{"formula": "BiCuO2", "sg": "R-3m", "xc": "r2SCAN+rVV10", "bulk modulus B [GPa]": 113}
{"formula": "ScSi2O6", "sg": "C2/m", "xc": "r²SCAN", "cell volume per atom [A^3/atom]": 13.9}
{"formula": "Sr2TeO5", "sg": "Pna2_1", "xc": "r²SCAN", "volumetric mass density [g/cm³]": 5.68, "energy relative to competing phases [meV atom⁻¹]": 8, "crystal binding energy relative to isolated atoms [eV/atom]": 4.83}
{"formula": "TiB4", "sg": "P6_3/mmc", "xc": "r²SCAN", "bulk modulus B [GPa]": 225}
{"formula": "K4CuSb3", "sg": "I212121", "xc": "r²SCAN", "calculated electronic band gap [eV]": 0.41}
{"formula": "Sc6Si", "sg": "Pbcm", "xc": "r²SCAN", "cell volume per atom [A^3/atom]": 23.6}
{"formula": "Ag2ScRuO5", "sg": "P1", "xc": "r²SCAN", "cell volume per atom [A^3/atom]": 13.7}
{"formula": "Mn5FeGe3", "sg": "P6_3/mcm", "xc": "r²SCAN", "modulus of rigidity [GPa]": 46, "Young modulus [GPa]": 119}
{"formula": "Co2MnSi", "sg": "Cmcm", "case": "(001) facet", "xc": "r²SCAN", "surface energy per unit area [J m⁻²]": 2.34}
{"formula": "La2CoSb3", "sg": "P-1", "xc": "r2SCAN+rVV10", "heat of formation [eV/atom]": -0.80}
{"formula": "wakefieldite (YVO4)", "xc": "r²SCAN", "modulus of rigidity [GPa]": 53, "Young modulus [GPa]": 141, "experiment": "Young's modulus = 133 GPa"}
{"formula": "MnAlBO5", "sg": "Pnnm", "xc": "r2SCAN+U", "magnetization M [μB per atom]": 0.00}
{"formula": "CsVWO6", "sg": "Ima2", "case": "(011) facet", "xc": "r²SCAN", "remark": "perhaps lowered by a distortion", "surface energy per unit area [J m⁻²]": 0.72}
{"formula": "InVO3", "sg": "C2", "xc": "r2SCAN+U", "calculated minimum direct band gap [eV]": 1.10}
{"formula": "InCr2W2O3F9", "sg": "R32", "xc": "r2SCAN+U", "magnetization M [μB per atom]": 0.00}
{"formula": "Ti7B3", "sg": "P2_1/m", "xc": "r²SCAN", "heat of formation [eV/atom]": -0.52}
{"formula": "Hf2Ni9Sn", "sg": "P4/mmm", "xc": "PBEsol", "modulus of rigidity [GPa]": 98, "Young modulus [GPa]": 253}
{"formula": "Zn2TeSe", "sg": "P-4m2", "xc": "r2SCAN+rVV10", "cell volume per atom [A^3/atom]": 25.3}
{"formula": "NaSi2N3", "sg": "Cmc2_1", "xc": "r²SCAN", "magnetization M [μB per atom]": 0.00}
{"formula": "Cu3MoO3", "sg": "Pmm2", "xc": "r²SCAN", "heat of formation [eV/atom]": -1.14}
{"formula": "CaIn4I6", "sg": "P4/mnc", "xc": "HSEsol", "magnetization M [μB per atom]": 0.00}
{"formula": "MnCrF7", "sg": "Cccm", "xc": "r2SCAN+U+rVV10", "calculated minimum direct band gap [eV]": 0.80}
{"formula": "Bi8IrO15", "sg": "P1", "xc": "r²SCAN", "max. atomic moment [μ_B]": 0.94, "saturation magnetic polarisation J_s [T]": 0.00, "ferromagnetic stabilization energy relative to the lowest competing magnetic order [meV per magnetic atom]": -22}
{"formula": "Zr2PtSb4", "sg": "C2/m", "xc": "r2SCAN+rVV10", "volumetric mass density [g/cm³]": 8.79, "energy relative to competing phases [meV atom⁻¹]": 134, "crystal binding energy relative to isolated atoms [eV/atom]": 4.80, "density of states at the Fermi energy [per eV per atom]": 0.30}
{"formula": "MnFeGe", "sg": "P-3m1", "xc": "r²SCAN", "modulus of rigidity [GPa]": 56, "Young modulus [GPa]": 142}
{"formula": "La2Mo2Te5", "sg": "P4/mmm", "xc": "r2SCAN+rVV10", "max. atomic moment [μ_B]": 0.93, "saturation magnetic polarisation J_s [T]": 0.00, "Fermi-level spin polarization magnitude [%]": 0.00, "ferromagnetic stabilization energy relative to the lowest competing magnetic order [meV per magnetic atom]": -82}
{"formula": "Mn2CrOsO6", "sg": "R3", "xc": "r2SCAN+U", "cell volume per atom [A^3/atom]": 10.6}
{"formula": "TiP-type HfAs", "sg": "P6_3/mmc", "xc": "r²SCAN", "modulus of rigidity [GPa]": 72, "Young modulus [GPa]": 184}
{"formula": "GaB", "sg": "P-3", "xc": "r²SCAN", "magnetization M [μB per atom]": 0.00}
{"formula": "Mg5CoFe12O24", "sg": "Imm2", "xc": "r2SCAN+U", "magnetization M [μB per atom]": 0.00}
{"formula": "HfTiMn3Al", "sg": "R3m", "xc": "r²SCAN", "bulk modulus B [GPa]": 79}
{"formula": "Y4CoSi2", "sg": "C2", "xc": "r²SCAN", "cell volume per atom [A^3/atom]": 24.2}